Computed values

With r2SCAN, we obtain for MgZrNi2 (Fm-3m) a slope of ln(magnetic moment) vs. ln(volume) of 7.58 and an inverse volume compressibility of 128 GPa.